[GGA-PBEsol] HgMgSeTe (space group P4/mmm): density = 7.328 g/cm³, mean NN distance = 2.873 Å, a = 4.064 Å, cell length c = 5.921 Å, avg. 1NN shell distance (Mg site) = 2.873 Å
[GGA-PBEsol] ordered Si0.5Ge0.5 (space group P6_3mc), (11-20) plane strained biaxially by -4.5%: minimum optical phonon frequency ω_min at the Γ point (imaginary modes negative) = 42.92 cm^-1